Simulation summary

| formula | symmetry | functional | remark | maximum zone-center phonon frequency (no LO-TO splitting) [cm⁻¹] |
|---|---|---|---|---|
| Hf3Co2NiSi3 | P3m1 | DFT (PBEsol) | without LO-TO splitting | 351 |
| RbInPo | Cmcm | PET-MAD-S 1.6 (machine-learned potential) | without LO-TO splitting | 160 |
| Mg4ZnSe5 | I-4m2 | PET-OMat-S (machine-learned potential) | without LO-TO splitting | 329 |
| Nb3V5 | Cmmm | DFT (PBEsol) | without LO-TO splitting | 248 |
| Pd5Te | Cmmm | DFT (PBEsol) | without LO-TO splitting | 199 |
| Ti3Cu4Al2 | P-3m1 | SevenNet-l3i5 (machine-learned potential) | without LO-TO splitting | 306 |
| Ta11W | Cmmm | DFT (PBEsol) | without LO-TO splitting | 175 |
| Pd5NiGeSi2 | Amm2 | DFT (PBEsol) | without LO-TO splitting | 380 |